NiGaGe (F-43m) was studied in r²SCAN, where its bulk elastic modulus equals 121 GPa.